1. Sr3CoIrO6 in R-3c, +4.5% biaxial strain in the (0001) plane: DFT-PBEsol magnetic moment 0.36 Bohr magnetons per atom